- rhombohedral GeSe: rev-vdW-DF2 formation enthalpy -0.26 eV atom⁻¹; vs measured: GeSe (Pnma): formation enthalpy -50.3 kJ/mol (298.15 K, fluorine combustion calorimetry)
- ZrPtP (space group P-6m2): r2SCAN formation enthalpy -1.22 eV atom⁻¹
- MoCrP2 (space group P-6m2): r2SCAN formation enthalpy -0.55 eV atom⁻¹
- A15 Zr3Au (space group Pm-3n): r2SCAN formation enthalpy -0.38 eV atom⁻¹
- Li5I2Br3 (space group I4/mmm): r2SCAN formation enthalpy -1.57 eV atom⁻¹
- BaSi(BO3)2 (space group R-3): HSE06 formation enthalpy -2.76 eV atom⁻¹
- Na2LiAlF6 (space group R-3): r2SCAN formation enthalpy -3.43 eV atom⁻¹
- LiLuTe2 (space group R-3m): r²SCAN+rVV10 formation enthalpy -1.45 eV atom⁻¹
- NaHfSeS (space group R-3m): r²SCAN+rVV10 formation enthalpy -1.56 eV atom⁻¹
- TaNbS4 (space group P-6m2): LDA formation enthalpy -1.16 eV atom⁻¹
- Li4SeBr2 (space group R3m): r²SCAN+D4 formation enthalpy -1.56 eV atom⁻¹
- BiNbO4 (space group Cmcm): r2SCAN formation enthalpy -2.26 eV atom⁻¹
- SrPd2Bi2 (space group P4/nmm): r²SCAN+rVV10 formation enthalpy -0.63 eV atom⁻¹
- ZnTe4Cl4 (space group I-4): r²SCAN+D4 formation enthalpy -0.66 eV atom⁻¹
- Y2GeTe7 (space group Cmm2): r²SCAN+D4 formation enthalpy -0.83 eV atom⁻¹
- CsPt4Si4 (space group I4/m): r²SCAN+rVV10 formation enthalpy -0.66 eV atom⁻¹
- YSb7 (space group Pm-3m): PBE formation enthalpy -0.16 eV atom⁻¹
- BaMgSb2 (space group P21/m): r²SCAN+rVV10 formation enthalpy -0.94 eV atom⁻¹
- FrMgF3 (space group Pm-3m): r2SCAN formation enthalpy -3.36 eV atom⁻¹
- HfMoSi (space group P-62m): r2SCAN formation enthalpy -0.66 eV atom⁻¹
- La5DyAl2 (space group Amm2): r2SCAN formation enthalpy -0.24 eV atom⁻¹
- Li5InS2 (space group P4/nmm): r²SCAN+rVV10 formation enthalpy -1.16 eV atom⁻¹
- TaCo2Si2 (space group I4/mmm): r²SCAN+rVV10 formation enthalpy -0.43 eV atom⁻¹
- Ba3Ca4Pt (space group R-3m): PBEsol formation enthalpy -0.17 eV atom⁻¹
- MnAgAs (space group P4/nmm): r2SCAN formation enthalpy -0.22 eV atom⁻¹
- YZnSnH (space group P3m1): r2SCAN formation enthalpy -0.52 eV atom⁻¹
- SrPd2Be2 (space group I4/mmm): r2SCAN formation enthalpy -0.38 eV atom⁻¹
- YTeBr (space group Pmmn): r²SCAN+D4 formation enthalpy -1.88 eV atom⁻¹
- KNO3 (space group C2/m): r2SCAN formation enthalpy -1.05 eV atom⁻¹; vs measured: KNO3 (Pnma): formation enthalpy -493 kJ/mol (298 K)
- D022 TaPt3: r2SCAN formation enthalpy -0.76 eV atom⁻¹
- Li2WO4-IV (space group C2/c): r²SCAN+rVV10 formation enthalpy -2.42 eV atom⁻¹; vs measured: Li2WO4 (trigonal, R-3): formation enthalpy -1604 kJ/mol
- K2In2Al3F13 (space group C2/m): r²SCAN+rVV10 formation enthalpy -3.34 eV atom⁻¹